1. Sr2MnTeO6 [I4/m]: r²SCAN+U shifted to the HSE06 gap long-wavelength refractive index 1.97, optical permittivity ε_opt 3.87, n(589 nm) 2.02, Δn(λ → ∞) 0.034, Δn(589 nm) 0.038, E_onset (direct absorption, α = 1/μm) 3.37 eV
2. Hf2Rh5Al [Pbam]: r2SCAN maximum ρλ over the transport axes 30.4 ×10⁻¹⁶ Ω m²
3. LiSmGe [P-62m]: r2SCAN total solar absorptance of an opaque surface 52 %, fraction of daylight transmitted by a 10-nm-thick film 20 %, bandwidth of hyperbolic dispersion 0.00 eV, mean interband ε″ (800–2500 nm) 13
4. HoMn4Al8 [I4/mmm]: r2SCAN plasma energy ħω_p 2.60 eV, root-mean-square Fermi velocity 3.70 ×10⁵ m/s, ρλ 28.3 ×10⁻¹⁶ Ω m², minimum plasma frequency 2.31 eV, maximum plasma energy ħω_p 3.11 eV, ρλ along the most favorable axis 19.6 ×10⁻¹⁶ Ω m²